the gas-phase reaction Ta(NMe2)5 + H2O → Ta(NMe2)4(OH) + HNMe2; r2SCAN-D4//PBE0-D3(BJ) (remark: not checked against measurements; the reactants first form a complex; the barrier from the reactants' complex may be much higher); one-step activation enthalpy at 298 K relative to the separated reactants: -17.7 kJ mol⁻¹
gas-phase reaction BH2(NEt2) → BH + HNEt2; r2SCAN-D4//PBE0-D3(BJ) (remark: not checked against measurements; the saddle lies below the separated products; the program warned about an electronic state); one-step enthalpy of the transition state relative to the reactants at 298 K: 427.6 kJ mol⁻¹
gas-phase reaction SiF3(NMe2) → SiHF3 + MeN=CH2; PBE0-D3(BJ) (remark: not checked against measurements); one-step enthalpy of the transition state relative to the reactants at 298 K: 320.3 kJ mol⁻¹; one-step activation entropy at 298 K and 1 bar: 1 J/(mol K)
the gas-phase reaction cyclo[CH(SiI3)CHCHCHCH] → cyclo[C(SiI2)CHCHCHCH] + HI; optB88-vdW//PBE0-D3(BJ) (remark: the same calculation in ωB97M-V missed its lab check on main-group barriers; the saddle lies below the separated products); Eyring activation enthalpy at 298 K (single step): 229.1 kJ mol⁻¹